Within HSE06-D3(BJ)//r2SCAN+rVV10, the reaction ZrCl3* + F* → Zr vacancy + ZrFCl3(g) at a top Zr atom (originally bonded to 6 F; already out on the surface, 6.4 Å from its lattice site) on fluorinated monoclinic ZrO2(-111), with 18.0 F per nm² (in a rebuilt form of the surface, 1.33 nm² cell) (remark: not checked against measurements; the surface has many rebuilt forms, and lower ones may exist; the surface is metastable, as it has a lower form) is found to have a desorption energy of the etch product of 2.43 eV.